Simulation summary

According to HSE, Co2 Fe1 Nb1 [P4/mmm] (remark: not the ground state) has a computed VBM–CBM gap of 0.00 eV.
At the r²SCAN level, Fe3 Ni2 Pd2 Pt1 [Amm2] (+1% equibiaxial strain in (010)) shows a DOS within ~0.2 eV of EF of 0.625 states/eV per atom, a spin polarization P close to the Fermi level of -57.58 % and a largest local magnetic moment (spin contribution) of 3.267 Bohr magnetons.
According to GGA-PBEsol, Ba2 Nb1 O6 Tl1 [R-3] has an atomic volume of 14.8 A^3/atom.
According to LDA, C10H24Cu2N4O8 [P-1] (at p = 4 GPa) (remark: not the ground state; doubtful: the gap is so narrow that the bands may be inverted) has a harmonic mean of the directional hole effective masses of 2.680 mₑ.